Simulation summary

crystal & method & remark & result \\
\hline
interface of ZnS0.375Te0.625 with InP (substrate: InP(110)) & HSE06+SOC & - & Ev(ZnS0.375Te0.625) - Ev(InP) 0.118 eV; theoretical energy gap of ZnS0.375Te0.625 1.79 eV; theoretical energy gap of InP 1.38 eV \\
interface of β-Al1.5Ga0.5O3 with β-Al1.5In0.25Ga0.25O3 (substrate: β-AlGaO3(−201)) & a dielectric-dependent hybrid+SOC & this method failed a lab check: barrier for holes & Ev(β-Al1.5Ga0.5O3) - Ev(β-Al1.5In0.25Ga0.25O3) -0.289 eV \\
interface of SrSnO3 with Ba0.5Pb0.5ZrO3 (substrate: SrSnO3(001)) & a dielectric-dependent hybrid+SOC & - & Ev(SrSnO3) - Ev(Ba0.5Pb0.5ZrO3) -1.16 eV; theoretical energy gap of SrSnO3 4.28 eV; theoretical energy gap of Ba0.5Pb0.5ZrO3 4.03 eV \\
interface of GaAs with MgS0.6875Se0.3125 (substrate: GaAs(110)) & HSE06+SOC & - & Ev(GaAs) - Ev(MgS0.6875Se0.3125) 2.24 eV; theoretical energy gap of GaAs 1.30 eV; theoretical energy gap of MgS0.6875Se0.3125 3.99 eV \\
interface of β-Al0.25Ga1.75O3 with β-Al0.75In0.25GaO3 (substrate: β-Al0.25Ga1.75O3(001)) & a dielectric-dependent hybrid+SOC & this method failed a lab check: barrier for holes & Ev(β-Al0.25Ga1.75O3) - Ev(β-Al0.75In0.25GaO3) 0.0486 eV \\
interface of In0.0625Al0.1875Ga0.75N with GaN (substrate: ZnO(0001)) & HSE06+SOC & this method failed a lab check: barrier for holes & Ev(In0.0625Al0.1875Ga0.75N) - Ev(GaN) -0.123 eV \\
interface of β-Al1.25Ga0.75O3 with β-Ga2O3 (substrate: β-Ga2O3(010)) & a dielectric-dependent hybrid+SOC & this method failed a lab check: barrier for holes & Ev(β-Al1.25Ga0.75O3) - Ev(β-Ga2O3) -0.0565 eV \\
AlN/In0.0625Al0.8125Ga0.125N on Al0.5625Ga0.4375N(0001) & HSE06+SOC & this method failed a lab check: barrier for holes & Ev(AlN) - Ev(In0.0625Al0.8125Ga0.125N) -0.0899 eV \\